Computed values

When the (001) surface of ZrPd2Cu (I4/mmm) is calculated with r²SCAN, the surface energy σ is 1.9 J/m^2. When the (101) surface of CsNaTiO3 (Cmcm) is calculated with r²SCAN, the surface energy σ is 0.6 J/m^2.